DFT results

With DFT (r2SCAN), we obtain for a free-standing 0.69 nm thick (010) film of PdSi (Pnma) (4 atomic layers) a relaxed interlayer spacing (layers 1 and 2 from the top) of 1.546 Å, a relaxed interlayer spacing (layers 2 and 3 from the top) of 1.733 Å and a relaxed interlayer spacing (layers 3 and 4 from the top) of 1.546 Å.

Calculations on the band of the C-H stretch of CH2 bonded to C and N (the lower in wavenumber of 2 such; one mode per cell) at the reacting site after the step O-H* + SiMe3(NEt2) → O-SiMe2(NEt2)* + CH4 on α-cristobalite SiO2(101) with 4.9 single silanols per nm² (1.6 nm² cell) with DFT-PBEsol (remark: not checked against measurements; the product may have lower forms) yield an infrared intensity (per cell, field normal to the surface) of 8.4 km/mol.

Calculations on Tc replacing Hf in monoclinic HfO$_{2}$ (P2$_{1}$/c) (charge +2, spin 1/2, about C1 symmetry, nucleus: Tc with 7 O at 1.82 to 2.27 Å, part of the defect and with the most spin) with r2SCAN on HSE06 geometries (remark: transition-metal guests' couplings missed their lab check; the orbital term is left out, and may be large) yield an isotropic ⁹⁹Tc hyperfine coupling a of -303 MHz and an axial ⁹⁹Tc hyperfine coupling b (A∥ = a + 2b) of 125 MHz.

Calculations on the complex of an interstitial O atom and a substitutional P_Ru defect in hexagonal ruthenium metal (#194) (supercell of 96 sites, d$_{pair}$ = 1.67 Å, no host neighbors in common, CN(O–Ru) = 3) with DFT (r2SCAN) (remark: not checked against measurements) yield a binding energy (positive if they attract) of 1.391 eV.